DFT results

compound, symmetry, case, method, remark, result, measured
C6 N6 O3, P21, "(10-2) facet, alternative termination", r²SCAN+rVV10, -, surface energy 0.41 J/m², -
Cd1 Cu2 Ge1 Se1 Te3, Cm, -, a search for surface states (r²SCAN), "a narrow gap among heavy atoms, without spin-orbit coupling", calculated extension of empty surface states into the gap from the conduction band edge 0.00 eV; calculated in-gap extent of occupied surface states above the bulk VBM 0.00 eV; calculated combined extension of occupied and unoccupied surface states into the gap 0.00 eV, -
Pd8Au2Hg, C2/m, -, r²SCAN, the magnetic order is undecided, maximum magnetic moment on an individual atom 0.11 μB; μ0M 0.05 T; spin polarization ratio at the Fermi energy (absolute value) 27 %; magnetic energy difference ΔE = E_other − EFM (lowest-energy other order) 0.0 meV per magnetic atom, -
Bi1 N1 Zr3, Cmcm, -, r²SCAN, -, shear elastic modulus 54 GPa; Young's modulus 141 GPa, -
Mg32 Mo1 Pt16 Sn15, P1, -, r²SCAN, -, formation enthalpy -0.57 eV per atom, -
Fe7 Pt1 Se16, R-3, -, r²SCAN, -, bulk elastic modulus 115 GPa, -
N24 V47 Zr1, Cm, -, r²SCAN, -, total magnetic moment per atom 0.00 μ_B/atom, -
F6 Mn1 Zn1, R-3, -, r²SCAN, -, total magnetic moment per atom 0.38 μ_B/atom, "saturation moment per atom = 0.359 μB (LiSbF6 type, 4.2 K, magnetization vs 1/H)"